Computed values

monoclinic LuBrI2 (P21/m, #11) by DFT (r2SCAN) => average distance from the Lu site to its 9 nearest neighbors 3.192 Å